DFT results

formula & symmetry & system & functional & work function [eV] \\
\hline
tetragonal Ti$_{3}$Ta$_{2}$Ru$_{4}$Co & P4mm & (110) slab, 4.3 Å film & DFT (LDA) & 4.2 \\